{"compound": "Cu2Pd2Zn3", "space_group": "C2/m, No. 12", "method": "DFT (r2SCAN)", "mean Bader charge (Pd) [e]": -0.52, "mean Bader charge (Cu) [e]": -0.02, "mean Bader charge (Zn) [e]": 0.36}
{"compound": "Br8Hg2RbTc", "space_group": "P-1, No. 2", "method": "r2SCAN+rVV10", "mean Bader charge (Rb) [e]": 0.87, "mean Bader charge (Hg) [e]": 0.70, "mean Bader charge (Tc) [e]": 1.24, "mean Bader charge (Br) [e]": -0.44}
{"compound": "Co3Cr2Ir3", "space_group": "Pm, No. 6", "method": "DFT (r2SCAN)", "mean Bader charge (Cr) [e]": 0.97, "mean Bader charge (Co) [e]": 0.19, "mean Bader charge (Ir) [e]": -0.83}
{"compound": "Zr3GaAl3", "space_group": "C2/m", "method": "DFT (r2SCAN)", "mean Bader charge (Zr) [e]": 1.17, "mean Bader charge (Ga) [e]": -2.00, "mean Bader charge (Al) [e]": -0.47}
{"compound": "MoSSe", "space_group": "P-6m2, No. 187", "method": "r2SCAN+rVV10", "mean Bader charge (Mo) [e]": 1.18, "mean Bader charge (Se) [e]": -0.51, "mean Bader charge (S) [e]": -0.67}
{"compound": "Na2NiO4Pt", "space_group": "P2/m, No. 10", "method": "r2SCAN+U", "mean Bader charge (Na) [e]": 0.87, "mean Bader charge (Ni) [e]": 1.27, "mean Bader charge (Pt) [e]": 1.51, "mean Bader charge (O) [e]": -1.13}
{"compound": "KCeAuSe3", "space_group": "Cmcm", "method": "r2SCAN+rVV10", "mean Bader charge (K) [e]": 0.82, "mean Bader charge (Ce) [e]": 1.83, "mean Bader charge (Au) [e]": -0.18, "mean Bader charge (Se) [e]": -0.82}
{"compound": "HgNa4Tl3", "space_group": "P-4m2, No. 115", "method": "DFT (r2SCAN)", "mean Bader charge (Na) [e]": 0.77, "mean Bader charge (Hg) [e]": -0.91, "mean Bader charge (Tl) [e]": -0.73}
{"compound": "F6Fr2KPd", "space_group": "I4/mmm, No. 139", "method": "DFT (r2SCAN)", "mean Bader charge (Fr) [e]": 0.94, "mean Bader charge (K) [e]": 0.89, "mean Bader charge (Pd) [e]": 1.59, "mean Bader charge (F) [e]": -0.73}
{"compound": "NiRuSb4", "space_group": "P2/m, No. 10", "method": "DFT (r2SCAN)", "mean Bader charge (Ni) [e]": -0.24, "mean Bader charge (Ru) [e]": -0.42, "mean Bader charge (Sb) [e]": 0.16}
{"compound": "Hg3La", "space_group": "P6_3/mmc, No. 194", "method": "DFT (r2SCAN)", "mean Bader charge (La) [e]": 1.56, "mean Bader charge (Hg) [e]": -0.52}
{"compound": "BiTiV", "space_group": "I4/mmm, No. 139", "method": "r2SCAN+rVV10", "mean Bader charge (Ti) [e]": 0.78, "mean Bader charge (V) [e]": -0.17, "mean Bader charge (Bi) [e]": -0.61}
{"compound": "La2Rh4AlSi3", "space_group": "P-4m2", "method": "DFT (r2SCAN)", "mean Bader charge (La) [e]": 1.57, "mean Bader charge (Rh) [e]": -1.39, "mean Bader charge (Al) [e]": 1.70, "mean Bader charge (Si) [e]": 0.24}
{"compound": "As4GeS3Y8", "space_group": "R-3m, No. 166", "method": "DFT (r2SCAN)", "mean Bader charge (Y) [e]": 1.80, "mean Bader charge (Ge) [e]": -2.07, "mean Bader charge (As) [e]": -1.90, "mean Bader charge (S) [e]": -1.58}
{"compound": "TlNiCl3", "space_group": "P63/mmc", "method": "r2SCAN+U", "mean Bader charge (Tl) [e]": 0.82, "mean Bader charge (Ni) [e]": 1.16, "mean Bader charge (Cl) [e]": -0.66}
{"compound": "AgAu2Sn6", "space_group": "C2/m, No. 12", "method": "DFT (r2SCAN)", "mean Bader charge (Ag) [e]": 0.07, "mean Bader charge (Au) [e]": -0.80, "mean Bader charge (Sn) [e]": 0.25}
{"compound": "CoNb4S8", "space_group": "P63/mmc", "method": "DFT (r2SCAN)", "mean Bader charge (Co) [e]": 0.88, "mean Bader charge (Nb) [e]": 1.63, "mean Bader charge (S) [e]": -0.92}
{"compound": "AsCu2LaSb", "space_group": "P4/nmm, No. 129", "method": "DFT (r2SCAN)", "mean Bader charge (La) [e]": 1.61, "mean Bader charge (Cu) [e]": -0.04, "mean Bader charge (Sb) [e]": -0.77, "mean Bader charge (As) [e]": -0.75}
{"compound": "CaCr2Al9", "space_group": "P6/mmm", "method": "DFT (r2SCAN)", "mean Bader charge (Ca) [e]": 1.22, "mean Bader charge (Cr) [e]": -1.09, "mean Bader charge (Al) [e]": 0.11}
{"compound": "MgPt7Si2", "space_group": "I4/mmm", "method": "DFT (r2SCAN)", "mean Bader charge (Mg) [e]": 1.67, "mean Bader charge (Pt) [e]": -0.72, "mean Bader charge (Si) [e]": 1.67}
{"compound": "inverse spinel O4SnZn2", "space_group": "Imma, No. 74", "method": "DFT (r2SCAN)", "mean Bader charge (Zn) [e]": 1.34, "mean Bader charge (Sn) [e]": 2.52, "mean Bader charge (O) [e]": -1.30}
{"compound": "CsF5S", "space_group": "P2_1/m, No. 11", "method": "DFT (r2SCAN)", "mean Bader charge (Cs) [e]": 0.96, "mean Bader charge (S) [e]": 2.39, "mean Bader charge (F) [e]": -0.67}
{"compound": "MnO6PdTe", "space_group": "P-31c, No. 163", "method": "r2SCAN+U", "mean Bader charge (Mn) [e]": 1.67, "mean Bader charge (Pd) [e]": 1.51, "mean Bader charge (Te) [e]": 3.37, "mean Bader charge (O) [e]": -1.09}
{"compound": "MgNi2O5", "space_group": "Cmcm, No. 63", "method": "r2SCAN+U", "mean Bader charge (Mg) [e]": 1.76, "mean Bader charge (Ni) [e]": 1.38, "mean Bader charge (O) [e]": -0.90}
{"compound": "C8H10BaN2O7", "space_group": "C2/c", "method": "r2SCAN+rVV10", "mean Bader charge (Ba) [e]": 1.72, "mean Bader charge (C) [e]": 0.99, "mean Bader charge (O) [e]": -1.28, "mean Bader charge (N) [e]": -1.31, "mean Bader charge (H) [e]": 0.19}
{"compound": "Mn3Cr2Sn(PO4)6", "space_group": "P1", "method": "r2SCAN+U", "mean Bader charge (Mn) [e]": 1.86, "mean Bader charge (Cr) [e]": 2.00, "mean Bader charge (Sn) [e]": 2.72, "mean Bader charge (P) [e]": 3.89, "mean Bader charge (O) [e]": -1.49}
{"compound": "BiC2Sc4Sn", "space_group": "P-6m2, No. 187", "method": "DFT (r2SCAN)", "mean Bader charge (Sc) [e]": 1.64, "mean Bader charge (Sn) [e]": -1.09, "mean Bader charge (C) [e]": -2.27, "mean Bader charge (Bi) [e]": -0.91}
{"compound": "CaNiS3U", "space_group": "Cmcm, No. 63", "method": "DFT (r2SCAN)", "mean Bader charge (Ca) [e]": 1.53, "mean Bader charge (Ni) [e]": 0.21, "mean Bader charge (U) [e]": 1.94, "mean Bader charge (S) [e]": -1.22}
{"compound": "F4H6O", "space_group": "P-1, No. 2", "method": "r2SCAN+rVV10", "mean Bader charge (O) [e]": -1.26, "mean Bader charge (H) [e]": 0.73, "mean Bader charge (F) [e]": -0.77}
{"compound": "Br8Tl5Y", "space_group": "P1, No. 1", "method": "r2SCAN+rVV10", "mean Bader charge (Tl) [e]": 0.68, "mean Bader charge (Y) [e]": 2.11, "mean Bader charge (Br) [e]": -0.69}
{"compound": "Fr3H4K", "space_group": "Cmmm, No. 65", "method": "r2SCAN+rVV10", "mean Bader charge (Fr) [e]": 0.75, "mean Bader charge (K) [e]": 0.81, "mean Bader charge (H) [e]": -0.76}
{"compound": "CrP2RuSr", "space_group": "I-4m2, No. 119", "method": "DFT (r2SCAN)", "mean Bader charge (Sr) [e]": 1.44, "mean Bader charge (Cr) [e]": 0.88, "mean Bader charge (Ru) [e]": -0.27, "mean Bader charge (P) [e]": -1.02}